Simulation summary

formula  space group  functional  electron effective mass m* [mₑ]
monoclinic RbSnBrCl2  No. 11  r2SCAN+rVV10  1.40
monoclinic CsICl4  No. 15  r2SCAN+rVV10  2.90